Crystal & System & Method & Remark & Quadrupole coupling C_Q of ¹⁷O [MHz] & Field-gradient asymmetry η \\
\hline
InGaZnO4 quenched into the amorphous state at 3 K ps⁻¹ & O atom (bonded to 1 In, 1 Ga and 1 Zn at 1.81 to 2.20 Å), defect-free, melt-quenched sample 1 & r²SCAN & such values missed their lab check; a learned potential made the glass; the sign means little, as η is near 1 & 4.55 & 0.94 \\